ZnIn5N6 (space group P31m, trigonal)
functional: r2SCAN+rVV10
ΔHf: -0.02 eV per atom

ScMoN2 (space group P6_3/mmc, hexagonal)
functional: GGA-PBEsol
ΔHf: -1.25 eV per atom